Calculations on Cr-substituted Pbca HfO2 (antipolar orthorhombic), Cr/(all cations) = 12.5%, compensating O vacancy site fraction = 3.12% (relaxed lattice parameters and positions (zero stress), one Hf28Cr4O62 SQS, no configurational averaging) with LDA (remark: not checked against measurements) yield a total energy relative to the ferroelectric orthorhombic phase (Pca21) of -12.1 meV per formula unit. With LDA, we obtain for silicon and cerium co-doped tetragonal-phase Hf0.5Zr0.5O2 (P42/nmc), at 6.25% and 6.25% of cation sites, respectively (relaxed lattice parameters and positions (zero stress), one Hf14Zr14Si2Ce2O64 SQS, no configurational averaging) (remark: the same calculation in r2SCAN+rVV10 missed its lab check; the tetragonal cell is distorted, and is tetragonal only on average) a total energy relative to the ferroelectric orthorhombic phase (Pca21) of -80.0 meV per formula unit. With r²SCAN, we obtain for monoclinic Hf0.25Zr0.75O2 (P21/c) alloyed with Si at 3.12% of the metal sites (relaxed lattice parameters and positions (zero stress), one Zr24Hf7SiO64 SQS, no configurational averaging) (remark: not checked against measurements) a total energy relative to the ferroelectric orthorhombic phase (Pca21) of -52.7 meV per formula unit. With PBEsol, we obtain for monoclinic Sr:HfO2 (space group P21/c) with 6.25% Sr on the cation sublattice, 3.12% compensating vacancies on the O sublattice and sequential dopant filling of adjacent cation layers perpendicular to the polar phase's c axis (fully relaxed Hf30Sr2O62 supercell) (remark: not checked against measurements) a total energy relative to the ferroelectric orthorhombic phase (Pca21) of -48.0 meV per formula unit. Calculations on charge-compensated Tm-doped tetragonal ZrO2 (P42/nmc) with Tm on 12.5% of cation sites and vacancies on 3.12% of O sites (relaxed lattice parameters and positions (zero stress), one Zr28Tm4O62 SQS, no configurational averaging) with HSE06 on r2SCAN+rVV10 geometries (remark: the same calculation in r2SCAN+rVV10 missed its lab check) yield a total energy relative to the ferroelectric orthorhombic phase (Pca21) of -32.2 meV per formula unit. Calculations on (Sr, W) co-doped monoclinic HfO2 (P21/c) with 3.12% Sr and 3.12% W on the cation sites (relaxed lattice parameters and positions (zero stress), one Hf30SrWO64 SQS, no configurational averaging) with r²SCAN (remark: not checked against measurements) yield a total energy relative to the ferroelectric orthorhombic phase (Pca21) of -50.2 meV per formula unit. Calculations on yttrium and tungsten co-doped tetragonal-phase HfO2 (P42/nmc), at 6.25% and 3.12% of cation sites, respectively (relaxed lattice parameters and positions (zero stress), one Hf29Y2WO64 SQS, no configurational averaging) with r2SCAN+rVV10 (remark: this method missed its lab check) yield a total energy relative to the ferroelectric orthorhombic phase (Pca21) of 50.2 meV per formula unit. Calculations on antipolar orthorhombic (Pbca) Hf0.75Zr0.25O2 with Mg on 3.12% of the cation sites and compensating vacancies on 1.56% of the O sites (stress-free, one quasi-random Hf23Zr8MgO63 cell) with PBEsol (remark: not checked against measurements) yield a total energy relative to the ferroelectric orthorhombic phase (Pca21) of -14.2 meV per formula unit.